First-principles data

DFT-r2SCAN gives CaZnGeO4 (Cmcm) an avg. Bader vol. (Ca) of 11.5 Å3, an avg. Bader vol. (Zn) of 11.2 Å3, an avg. Bader vol. (Ge) of 7.9 Å3 and an avg. Bader vol. (O) of 14.7 Å3. r2SCAN+rVV10 gives GaSAt (P2$_1$/c, no. 14) an avg. Bader vol. (Ga) of 13.9 Å3, an avg. Bader vol. (S) of 28.4 Å3 and an avg. Bader vol. (At) of 47.9 Å3.